Simulation summary

formula, system, functional, breaking vanadium–chlorine bond distance [Å], order of the breaking vanadium-chlorine bond from Mayer analysis, V-Si distance (forming bond) [Å], forming-bond V-Si Mayer BO, Si-Cl distance (forming bond) [Å], forming-bond Si-Cl Mayer BO
transition structure for the gas-phase insertion reaction between VOCl3 and SiF2 to give VO(SiClF2)Cl2, singlet path, ωB97X-D3(BJ), 2.17, 1.01, 3.18, 0.24, 2.93, 0.14